Calculated properties

Crystal & System & Theory & Remark & Result \\
\hline
isolated ZnO(10$\bar{1}$0) slab of 6 cation planes built from the P6_3mc wurtzite phase & 2×1 supercell, 1 × (O adsorbed as peroxide) per 34 Å² cell on each surface & r2SCAN+rVV10 & the same calculation in HSE06 missed its lab check; the k-mesh can miss a band edge & ionisation energy (from the bulk band edge, mean of both faces) 7.21 eV \\
a free-standing (100) film of 6 cation layers cut from rutile (P42/mnm) SnO2 & 2×1 cell, with 2 NH3 taken up on each face per 30 Å² cell & one-shot HSE06 on r2SCAN+rVV10 orbitals and geometries & not checked against measurements; sensitive to the arrangement of H; the k-mesh can miss a band edge & ionisation energy (mean of both faces) 5.79 eV \\
a free-standing (001) film of 6 cation layers cut from tetragonal (P42/nmc) ZrO2 & indexed on a 3.6 × 3.6 × 5.2 Å cell, at +3% biaxial strain, bare, held to its symmetry & one-shot HSE06 on r2SCAN+rVV10 orbitals and geometries & this method missed its lab check; keeps its phase only while its symmetry is held; the k-mesh can miss a band edge & ionisation energy (from the bulk band edge, mean of both faces) 8.41 eV \\
t-Hf$_{0.5}$Zr$_{0.5}$O$_{2}$ (100) slab in vacuum (P42/nmc, 8 cation layers) & indexed with a = 3.6 Å, b = 3.6 Å, c = 5.2 Å, Hf and Zr on alternating planes, each surface with 3 × (2 F in place of one O) per 37 Å² & r2SCAN+rVV10 & not checked against measurements; it may have no barrier to the lower form; only metastable; the k-mesh can miss a band edge & ionisation energy (face with the higher vacuum level) 9.84 eV; ionisation energy (face with the lower vacuum level) 9.18 eV; electron affinity (face with the higher vacuum level) 5.19 eV; electron affinity (face with the lower vacuum level) 4.54 eV; calculated band gap (counting any surface states) 4.65 eV \\
free-standing (001) nanosheet of β-Ga$_{2}$O$_{3}$ (C2/m) containing 6 layers of cations & orientation referred to a 12.2 Å × 3.0 Å × 5.8 Å cell, 2×1 periodic cell, after adsorption of 2 HCl per 37 Å² on each face & one-shot HSE06 on r2SCAN+rVV10 orbitals and geometries & not checked against measurements; sensitive to the arrangement of H; the k-mesh can miss a band edge & ionisation energy (mean of both faces) 7.38 eV; electron affinity (mean of both faces) 4.54 eV; calculated band gap (counting any surface states) 2.85 eV \\
isolated AlN(10$\bar{1}$0) slab of 7 cation planes built from the P6_3mc wurtzite phase & clean surface & r2SCAN+rVV10 & the same calculation in HSE06 missed its lab check; the k-mesh can miss a band edge & ionisation energy (from the bulk band edge, mean of both faces) 6.25 eV \\
substrate-free HfO$_{2}$ film with a thickness of 8 cation layers, cut parallel to the (110) plane of the polar Pca21 crystal & P ∥ c, 2 H$_{2}$O(ads) per face, 36 Å² cell & r2SCAN+rVV10 & not checked against measurements; sensitive to the arrangement of H; the k-mesh can miss a band edge & ionisation energy (mean of both faces) 6.80 eV; electron affinity (mean of both faces) 1.73 eV; calculated band gap (counting any surface states) 5.08 eV \\
16-cation-layer free-standing (210) slab of NaCl-type MgO (Fm-3m) & 2×1 surface unit cell, area 39 Å², H$_{2}$O adsorbed on both sides, 2 on each & one-shot HSE06 on r2SCAN+rVV10 orbitals and geometries & this method missed its lab check; sensitive to the arrangement of H; the k-mesh can miss a band edge & ionisation energy (from the bulk band edge, mean of both faces) 5.87 eV \\
free-standing (10-10) film of 2 cation layers cut from hexagonal (P-3m1) La2O3 & hkl relative to a 3.9 Å × 3.9 Å × 6.1 Å cell, unpassivated & r2SCAN+rVV10 & not checked against measurements; it may have no barrier to the lower form; only metastable; the k-mesh can miss a band edge & ionisation energy (mean of both faces) 5.33 eV; electron affinity (mean of both faces) 2.11 eV; calculated band gap (counting any surface states) 3.23 eV \\
a free-standing (001) film of 3 cation layers cut from anatase (I41/amd) TiO2 & bare & one-shot HSE06 on r2SCAN+rVV10 orbitals and geometries & not checked against measurements; the k-mesh can miss a band edge & ionisation energy (mean of both faces) 7.53 eV \\